DFT results

crystal	space group	system	functional	remark	result
a single Ga adatom on Al(100)	-	-	r2SCAN+rVV10	-	distance to the nearest Al atom (at its lowest site) 2.65 Å; height above the clean surface's outermost atom (at its lowest site) 1.67 Å; magnitude of its Hirshfeld spin moment (at its lowest site) 0.00 μB
Al-decorated Σ3 (111)[1-10] STGB of BCC W	-	substitutional (W replaced), solute loading 2.87 atoms per nm²	LAK + Landauer transport	the same calculation in r2SCAN missed its lab check on pure metals' clean boundaries; the functionals differ widely on the added resistance; may not be converged	specific resistance added to the clean boundary's 0.66 fΩ m²; specific resistance 2.33 fΩ m²; mean electron reflection probability 63.2 %; Landauer conductance per area 0.2711 ×10¹⁵ S/m²
F⁻-induced Ti–O bond scission in the TiO2 model cluster Ti(OH)3-OTi(OH)3 in water	-	extra explicit waters: 3, etchant: 1 M, path: new group binds to the metal first	PBE0-D3(BJ)/SMD//B3LYP-D4	this method missed its lab check; the metal has fewer neighbors than in many solids, so may react far more easily than its film; the metal may hold too few waters; ωB97M-V's barriers on metals are below measured ones; forms with a further bridge, which can be much lower, were left out	Gibbs energy barrier at 25 °C (largest rise from the reactants or any minimum reached first) 61.3 kJ/mol; log10 of the Eyring rate per bond in s⁻¹ (25 °C, 1 mol/L of etchant) 2.1
a-InGaZnO (In:Ga:Zn = 1:4:1)	-	O atom (neighbours Ga at 1.88 Å (which has 4 O), Zn at 2.03 Å (4 O), Zn at 2.03 Å (4 O), In at 2.14 Å (6 O)), defect-free, melt-quenched sample 1, broadened by 1 eV, energy scale aligned to the experimental peak of ZnO	r2SCAN with half a core hole	such values missed their lab check; a learned potential made the glass	onset of the O K-edge absorption (where the cross-section reaches 0.25 Mb) 532.46 eV; centroid of the O K-edge absorption (over 528 to 548 eV) 539.19 eV; peak energy of the O K-edge absorption (1st of 3 peaks) 534.3 eV; peak energy of the O K-edge absorption (2nd of 3 peaks) 537.7 eV; peak energy of the O K-edge absorption (3rd of 3 peaks) 543.9 eV
rutile germania	P42/mnm	As-As pair (As_{Ge}–As_{Ge}), charge +1, spin 1/2, about C2v symmetry, nucleus: As with 6 O at 1.81 to 1.87 Å, part of the defect, 2.95 Å from the atom with the most spin	r2SCAN on HSE06 geometries	this charge is never the stable one; the isotropic part lacks core polarization; in a test radical the isotropic part was over 25% off the all-electron value	isotropic ⁷⁵As hyperfine coupling a 497 MHz; axial ⁷⁵As hyperfine coupling b (A∥ = a + 2b) 0.76 MHz
SiHCl3(a) → SiHCl2(a) + Cl(a) on Si-terminated t-MoSi2(112) predosed to a coverage of 6.5 Br atoms/nm²	-	simulation cell of 1.24 nm² in the surface plane	harmonic transition-state theory on rev-vdW-DF2	this method missed its lab check on clean surfaces' barriers; the layer has a lower arrangement that the search missed; the barrier may be too high, as the path starts above the reactants' lowest state; the surface itself rearranges; counts from the reactant's rearranged layer; the top may be too high, as its layer is in a higher form than the reactant's	log10 of the reaction probability per collision from the gas (300 °C, if the layer doesn't block it) -21.1
m-hafnia	-	C-Nb pair (C_{O}–Nb_{Hf}), charge -2, spin 1/2, on the O site with 4 Hf at a mean 2.20 Å, about C1 symmetry, nucleus: Hf with 7 O at 2.05 to 2.27 Å, 3.43 Å from the atom with the most spin	hybrid DFT (HSE06)	hardly checked against measurements for such a metal; the isotropic part lacks core polarization	isotropic ¹⁷⁷Hf hyperfine coupling a 9.90 MHz; axial ¹⁷⁷Hf hyperfine coupling b (A∥ = a + 2b) -0.22 MHz
surface-hydroxylated (0001) α-Al2O3 (areal density of bridging OH = 15.3 nm⁻²)	-	Al atom (bonded to 3 Cl, and to 3 O of the surface) of intact adsorbed Al2Cl6, coverage 0.73 × 10¹⁴ cm⁻²	PBEsol ΔSCF on r2SCAN+rVV10 geometries	its lab check passed, but had no case like this; partly dissociated, with a bond stretched by over 18%; its calibration, in a metal, may not carry over	core-level Al 2p3/2 binding energy (from the vacuum level of the adsorbate-free surface, calibrated to one measured line) 78.77 eV
process H2O + GeF2(OH)(GeH3) → GeH4 + GeF2(OH)2 in the aqueous phase	-	in pure water, 1 M undissociated molecules, continuum solvation only	PBE0-D3(BJ)/SMD//B3LYP-D4	checked against only a few measurements	Gibbs energy of reaction at 25 °C 22.1 kJ/mol
subsurface H interstitial in Ru(10-10)	-	weakest-bound H at 14.4 atoms/nm² (10/cell), most stable site at 2.15–4.3 Å depth, others still adsorbed	rev-vdW-DF2	-	height of H above the clean surface's top atoms -3.82 Å; distance from H to the nearest Ru 1.91 Å; distance from H to the nearest other H of the layer 5.16 Å; Bader charge of H -0.17 e
reaction Ni(dmap)2* → Ni(dmap)* + dmap* on Ni/Si-terminated NiSi(111) precovered with 13.0 Si per nm²	-	1.54 nm² cell, dmap: 1-dimethylamino-2-propoxide	rev-vdW-DF2	the search may have missed a lower arrangement of the layer	Ni-N distance in the transition state (breaking bond) 2.04 Å; magnitude of the transition state's imaginary frequency (rigid slab) 53 cm-1; net Bader charge on the adsorbate in the transition state -0.30 e; zero-point correction to the forward barrier -0.06 eV
Al(C2H5)Cl adsorbed on Al/Cu-terminated θ-CuAl2(101)	-	-	optB88-vdW//rev-vdW-DF2	the same calculation in rev-vdW-DF2 missed its lab check	formation energy (against Al(s), CH4(g), HCl(g) and H2(g)) -0.85 eV
non-crystalline Ga-Zn oxide of metal composition Ga:Zn = 5:1	-	O atom (bonded to 3 Ga; 3.65 Å from the defect) at an O vacancy holding two H (charge +2; as one H on metal and a hydroxyl; the missing O was bonded to 3 Ga; nearest metals Ga at 1.9 Å, Ga at 2.0 Å, Ga at 2.1 Å, Zn at 3.0 Å and Ga at 3.1 Å)	DFT (r2SCAN)	not checked against measurements; a learned potential made the glass; without the cell's charged background, about 0.2 eV higher per unit of positive charge; with the core hole its sign may differ	initial-state O 1s binding-energy shift (relative to its element's mean in the defect-free film) -0.33 eV; initial-state O 1s binding-energy shift (relative to the same atom without the defect) 0.02 eV
alpha-quartz silica	P3221	Al-C pair (Al_{Si}–C_{Si}), net spin moment: 2 μB for charge +1, 1 μB for charge 0	HISS	this method missed its lab check	transition level above valence band (+1/0) 1.03 eV; transition level below conduction band (+1/0) 7.95 eV
single Hf adatom on monolayer MoS2	-	-	DFT-PBEsol	the same calculation in r2SCAN+rVV10 missed its lab check on barriers; the adatom is metastable, as it's lower once it enters or rearranges the surface; assumes that the spin changes freely along the path	hopping diffusion barrier in the second easiest direction 0.609 eV
polar orthorhombic (Pca21) ZrO2 with Ba on 3.12% of the cation sites and Mo on 3.12% of the cation sites	-	no applied stress, one SQS realization with cell contents Zr30BaMoO64	HSE06 on r2SCAN+rVV10 geometries	not checked against measurements	calculated band gap (counting any defect levels) 2.97 eV
adsorbed gold cluster of 3 atoms on clean InP(110)	-	lowest-lying isomer found, unreacted with the support	DFT-PBEsol	the same calculation in r2SCAN+rVV10 missed its lab check; the program warned about an electronic state	binding energy per atom against isolated adatoms (positive if bound) 0.59 eV; energy to detach one atom as an isolated adatom 0.62 eV
the reaction Ti(C6H6)2(g) + 9 AlH(CH3)2(g) → Al3Ti(s) + 6 Al(CH3)3(g) + 2 C6H6(g) + 9/2 H2(g)	-	-	rev-vdW-DF2	this method missed its lab check, putting depositions too far uphill	electronic reaction energy -5.55 eV; reaction free energy with each gas at 1 bar (200 °C) -5.88 eV; reaction free energy with each gas at 1 bar (300 °C) -6.00 eV; reaction free energy with each gas at 1 bar (400 °C) -6.11 eV
NbC	Fm-3m	Ta migration by the interstitial mechanism	DFT (r2SCAN)	not checked against measurements	migration barrier (in all three dimensions) 0.59 eV; solution energy at the highest saddle (against bulk Ta) 10.61 eV; energy of the true interstitial above the lowest form, where it takes a host atom's site 0.27 eV; migration barrier as a true interstitial, never resting on a host atom's site 0.38 eV
ScF3(100) at its fivefold site	-	ligand transfer F* + HBr → Br* + HF, which hands Br to a top Sc atom (originally bonded to 5 F), 1.62 nm² cell	r2SCAN+rVV10	-	zero-point correction to the reaction energy (from the separated reactants to the separated products) 0.06 eV
bixbyite In2O3	Ia-3	Si on In's site next to Zn on In's site, in its lowest form at each charge	DD-r2SCAN	not checked against measurements	lowest principal value of the elastic dipole (positive if it expands the crystal) (charge 0) -17.7 eV; middle principal value of the elastic dipole (positive if it expands the crystal) (charge 0) -12.6 eV; highest principal value of the elastic dipole (positive if it expands the crystal) (charge 0) -9.3 eV
amorphous In-Zn oxide (In:Zn = 1:2)	-	Zn atom (bonded to 4 O; 3.74 Å from the defect) at an O vacancy holding two H (charge 0; as two H on metals; the missing O was bonded to 1 In and 3 Zn; nearest metals Zn at 1.9 Å, Zn at 2.0 Å, In at 2.1 Å, Zn at 2.7 Å and Zn at 2.9 Å)	DFT (r2SCAN)	not checked against measurements; a learned potential made the glass; with the core hole its sign may differ	initial-state Zn 1s binding-energy shift (relative to its element's mean in the defect-free film) 0.04 eV; initial-state Zn 1s binding-energy shift (relative to the same atom without the defect) 0.01 eV
HfSiO4	I41/amd	La on Hf's site next to Y on Hf's site, in its lowest form at each charge	hybrid DFT (HSE06)	the supercell may bias an open shell's anisotropy; not checked against measurements	transition level above the valence band top at a hydrostatic volume change of -1.5% (+1/0) 0.246 eV; transition level above the valence band top at a hydrostatic volume change of +1.5% (+1/0) 0.253 eV; transition level above the valence band top at -2% biaxial strain in the (001) plane (+1/0) 0.192 eV; transition level above the valence band top at +2% biaxial strain in the (001) plane (+1/0) 0.264 eV; transition level above the valence band top at -1% strain under uniaxial stress along [100] in the most favourable orientation (+1/0) 0.261 eV; transition level above the valence band top at +1% strain under uniaxial stress along [100] in the most favourable orientation (+1/0) 0.273 eV
amorphous TiO2	-	one N2 molecule	PBE0-D3(BJ) on r2SCAN+rVV10 geometries	not checked against measurements; a learned potential made the glass	solution energy at the lowest site (from the free gas, negative if bound, median over 5 cells) 1.07 eV